Computed values

a shorted capacitor of polar (Pca21) Hf0.5Zr0.5O2 (001) between ZrN(110) electrodes, 8 cation planes thick, ordered alloy, rock-salt ZrN strained to fit the film, abrupt single-domain model, polarization counted from cubic fluorite, planes counted from the interface that the polarization points away from by r²SCAN+rVV10 (remark: not checked against measurements; the electrode is strained by up to 6.4%; an electrode reconstructed) => layer-resolved out-of-plane cation–anion polar shift (cation layer 2) 0.24 Å, layer-resolved out-of-plane cation–anion polar shift (cation layer 3) 0.28 Å, layer-resolved out-of-plane cation–anion polar shift (cation layer 4) 0.27 Å, layer-resolved out-of-plane cation–anion polar shift (cation layer 5) 0.28 Å, layer-resolved out-of-plane cation–anion polar shift (cation layer 6) 0.27 Å, layer-resolved out-of-plane cation–anion polar shift (cation layer 7) 0.22 Å
short-circuited CoAl(110)/ZrO₂(001)/CoAl(110) capacitor with a ferroelectric Pca2_1 film, 8 cation planes thick, CsCl-type CoAl strained to fit the film, abrupt single-domain model, polarization counted from cubic fluorite, polarized from bottom to top, with one O moved from the film's outermost layer into the electrode at the top interface, one per 80 Å², neutral cell, planes counted from the interface that the polarization points away from by r²SCAN+rVV10 (remark: not checked against measurements; the electrode is strained by up to 6.5%) => layer-resolved out-of-plane cation–anion polar shift (cation layer 2) 0.33 Å, layer-resolved out-of-plane cation–anion polar shift (cation layer 3) 0.34 Å, layer-resolved out-of-plane cation–anion polar shift (cation layer 4) 0.34 Å, layer-resolved out-of-plane cation–anion polar shift (cation layer 5) 0.35 Å, layer-resolved out-of-plane cation–anion polar shift (cation layer 6) 0.35 Å, layer-resolved out-of-plane cation–anion polar shift (cation layer 7) 0.35 Å
a shorted capacitor of polar (Pca21) ZrO2 (001) between Ti-ended TiN(111) electrodes, 10 cation planes thick, rock-salt TiN strained to fit the film, abrupt single-domain model, polarization counted from cubic fluorite, planes counted from the interface that the polarization points away from by r²SCAN+rVV10 (remark: not checked against measurements) => layer-resolved out-of-plane cation–anion polar shift (cation layer 2) 0.24 Å, layer-resolved out-of-plane cation–anion polar shift (cation layer 3) 0.26 Å, layer-resolved out-of-plane cation–anion polar shift (cation layer 4) 0.26 Å, layer-resolved out-of-plane cation–anion polar shift (cation layer 5) 0.26 Å, layer-resolved out-of-plane cation–anion polar shift (cation layer 6) 0.26 Å, layer-resolved out-of-plane cation–anion polar shift (cation layer 7) 0.26 Å
orthorhombic (Pca2_1) ZrO₂(001) ferroelectric capacitor with Mo(110) electrodes at zero bias, 8 cation planes thick, bcc Mo strained to fit the film, abrupt single-domain model, polarization counted from cubic fluorite, with 1/2 O added and 1/2 H added for each outermost cation at its top interface, polarized toward the top interface, planes counted from the interface that the polarization points away from by r²SCAN+rVV10 (remark: not checked against measurements) => layer-resolved out-of-plane cation–anion polar shift (cation layer 2) 0.27 Å, layer-resolved out-of-plane cation–anion polar shift (cation layer 3) 0.28 Å, layer-resolved out-of-plane cation–anion polar shift (cation layer 4) 0.28 Å, layer-resolved out-of-plane cation–anion polar shift (cation layer 5) 0.28 Å, layer-resolved out-of-plane cation–anion polar shift (cation layer 6) 0.28 Å, layer-resolved out-of-plane cation–anion polar shift (cation layer 7) 0.29 Å